Calculated properties

Compound & Space group & System & Functional & Remark & Result \\
\hline
Ti 2-atom cluster on dimerized Si(100)-(2×1) carrying a single H on every dimer atom & - & putative ground state, reactive adsorption included & PBEsol & the same calculation in r2SCAN+rVV10 missed its lab check; an atom lies within the surface; includes the cost of raising sunken adatoms to the surface; it reacts with the surface, and a lower structure may well be missing & E_b/n relative to isolated adatoms (positive = attractive) 0.58 eV \\
palladium at the coincidence-lattice interface of copper (111) with the nitrogen-terminated (111) face of TiN & - & 0.66 nm² of interface per solute atom, surface cell ratio 4:3, relative rotation 30°, residual TiN strain -2.4% / -2.4% & PBEsol & the same calculation in r2SCAN missed its lab check; an idealized interface, with no sites tried inside the TiN & Rice-Wang ΔW_sep per solute, solute retained on the cleaved Cu surface (< 0 embrittling) -0.12 eV \\
α-quartz silicon dioxide & - & Y(Si), charge +1, spin 1, about C1 symmetry, nucleus: O with 1 Si at 1.59 Å and 1 Y at 2.06 Å, 2.59 Å from the atom with the most spin & HSE06 & a lower, rearranged state exists & principal component of A(¹⁷O) with the smallest absolute value -14.1 MHz; intermediate-magnitude principal value of the ¹⁷O hyperfine tensor -14.9 MHz; ¹⁷O HFC principal value A_ii (greatest in magnitude) -27.0 MHz; core contribution to the ¹⁷O Fermi contact term 3.27 MHz \\
a shorted capacitor of polar (Pca21) Hf0.5Zr0.5O2 (001) between Mo(110) electrodes & - & 8 cation planes thick, ordered alloy, bcc Mo strained to fit the film, abrupt single-domain model, polarization counted from cubic fluorite, with 1/6 O removed for each outermost cation at its top interface, polarized toward the top interface & PBEsol on r2SCAN+rVV10 geometries & the same calculation in HSE06 missed its lab check & conduction-band offset from the electrode Fermi level (P away from the interface) 1.40 eV; electron injection barrier at the electrode to which the polarization points 1.27 eV; hole injection barrier at the electrode from which the polarization points away 2.65 eV; Schottky barrier for holes Φ_Bp (P toward the contact) 2.78 eV \\
RuAl (ruthenium aluminide) & Pm-3m & substrate-free layer, 0.84 nm thick, parallel to the (110) plane, at 300 K, for charge transport in the [1-10] direction in a slab of 4 atomic planes & PBEsol + non-self-consistent spin-orbit coupling on rescaled r2SCAN geometries & not checked against measurements; functionals differ widely on its moments & width-normalised Sharvin conductance G_Sh/W 8.79 G₀/nm; specific ballistic conductance G_b/A 0.809 ×10¹⁵ S/m²; ballistic conductance per area normalized to the bulk value 0.605; conductivity ratio σ/σ_bulk assuming equal, constant relaxation times 0.466 \\
amorphous InGaZnO4 cooled from the melt at 3 K/ps & - & Zn atom (bonded to 4 O; 2.54 Å from the defect) at interstitial H (charge +1; as a hydroxyl; nearest metals Zn at 2.5 Å, In at 2.6 Å, Ga at 2.9 Å, Zn at 2.9 Å and Zn at 3.1 Å) & HSE06 on r2SCAN geometries & such values missed their lab check; a learned potential made the glass; includes a lasting rearrangement of the glass & ⁶⁷Zn quadrupole coupling C_Q (eQV_zz/h) 27.6 MHz \\
β-ZrF4(-111) & - & top Zr atom (originally bonded to 6 F) carrying 4 hfac (the surface has 4 F fewer), 1.80 nm² cell & r2SCAN+rVV10 & crowded by its periodic images & Bader net atomic charge (NAC) of Zr 2.77 e; total Bader charge of the ligands -2.78 e; outward relaxation of the Zr atom 3.92 Å; residual coordination number of the Zr atom to the surface 0.0 \\
(0001) face of 4H-SiC with a single hydrogen atom on every outermost silicon & - & reaction Si-H* + Ru(EtCp)2 → Si-Ru(EtCp)* + EtCpH (Ru(EtCp)2 = bis(ethylcyclopentadienyl)ruthenium), A = 0.98 nm² per cell & optB88-vdW//r2SCAN+rVV10 & not checked against measurements; on the hexagonally stacked one of this polytype's two terraces; the gaseous product is hardly bound there & reaction energy before product desorption, relative to the separated reactants 2.30 eV \\
the fcc Ir(001) / 15.2 O atoms per nm² / fcc Ir(001) junction & - & listed from the bottom up, close-packed rows parallel & r2SCAN & an idealized interface; a lower structure may exist & average Bader charge of O atoms in the interlayer -0.89 e; nearest-neighbor O-Ir distance (shortest) 1.94 Å \\
α-aluminum oxide & R-3c & Ir(Al), defect charge q = 0, n_def = 1 × 10^20 cm^-3, orientation-averaged & PBEsol (partly with r2SCAN force constants) + T-matrix and Boltzmann transport & the same calculation in r2SCAN missed its lab check & κ_lat at 300 K with boundary scattering (L = 20 nm) 10.2 W/(m K); κ_lat at 300 K with boundary scattering (L = 100 nm) 14.7 W/(m K); κ_lat at 300 K with boundary scattering (L = 1000 nm) 20.1 W/(m K) \\
free pair of neutral ruthenium and xenon atoms & - & lowest state found, E(AB) − E(A) − E(B) & scalar-relativistic r2SCAN & not checked against measurements & E_int at R = 0.35 Å 8923.2 eV; E_int at R = 0.4 Å 6163.6 eV; E_int at R = 0.45 Å 4455.4 eV; E_int at R = 0.5 Å 3313.9 eV; E_int at R = 0.6 Å 1891.6 eV; E_int at R = 0.7 Å 1094.7 eV \\
aqueous-phase reaction of HF plus HCl with the low-k SiCOH model cluster Si(OSiH3)2(CH3)–OSiH3 that breaks the Si–O bond & - & associative alternative to the most favorable pathway found, 1 M etchant as a preformed complex, 3 added explicit waters & LC-ωPBE-D3(BJ)/SMD//B3LYP-D4 & this method missed its lab check & largest free energy barrier at 25 °C measured from the reactants or any preceding minimum 86.1 kJ mol⁻¹ \\
rhombohedral BTO & - & La(Ti) & r2SCAN & - & N_unpaired (q = 0) 1; N_unpaired (q = -1) 0.0 \\
WSi2 (tungsten disilicide) & I4/mmm & suspended 0.46 nm diameter [100]-oriented nanowire, 4 atoms/cell, cell formula W2Si2 & PBEsol on rescaled r2SCAN geometries & the relaxation wasn't fully converged; functionals differ widely on its moments & largest atomic moment, m_max 0.00 μ_B \\
gas-phase reaction Ba(thd)2 → Ba(thd) + thd & - & thd: 2,2,6,6-tetramethyl-3,5-heptanedionato & PBE0-D3(BJ) & - & length of the Ba-O bond to the dissociating ligand before dissociation 2.527 Å; total Wiberg-Mayer bond order to the dissociating ligand 0.25; atoms-in-molecules (AIM) charge on the leaving ligand in the reactant -0.86 e; bond snapping energy (electronic, unrelaxed fragments) 519 kJ mol⁻¹ \\
Mo(110) surface with a 1/2 ML (2×1) oxygen overlayer in threefold sites & - & surface Mo atom (bonded to O and 10 Mo, and to C and Ru of the adsorbate; 1.2 Å below the adsorbate-free surface's top heavy atom; one of 2 alike) beside reacted tricarbonyl(1,3-cyclohexadiene)ruthenium (split into C8H8O2Ru (on Mo and O) and CO (on Mo)), coverage = 0.89/nm2 & r2SCAN on r2SCAN+rVV10 geometries & other products may be lower & ground-state Bader charge of Mo 0.41 e; Mo Bader charge (core-hole state, incl. hole charge) -0.07 e; spread of initial-state Mo 3d5/2 binding-energy shifts over like sites (maximum minus minimum) 0.26 eV \\